DFT results

We ran PBEsol at r2SCAN's lattice on the calcium–phosphorus complex (Ca_Ga–P_N) in alpha-gallium nitride (q = +1, point group C1) and found that its P–N bond length at the defect is 1.820 Å.
We ran HSE06 at r2SCAN's lattice on the magnesium–phosphorus complex (Mg_Si–P_Si) in beta-silicon nitride (space group P6_3/m) (q = -1, point group C1) (remark: further local modes may be missing) and found that its smallest bond length r(P–N) at the defect centre is 1.569 Å.